First-principles data

a free-standing (0001) film of 10 cation layers cut from wurtzite (P63mc) AlN, 2×2 cell, with 1 × (N³⁻ added on the positive face and N³⁻ taken off on the negative face) per 33 Å² cell; r2SCAN+rVV10 (remark: not checked against measurements); in-plane surface stress τ in the direction of the 6.20 Å cell vector (positive in tension): -0.84 N/m; surface stress perpendicular to the 6.20 Å cell edge (tensile positive): -0.84 N/m; magnitude of the surface shear stress along the 6.20 Å cell edge: 0.00 N/m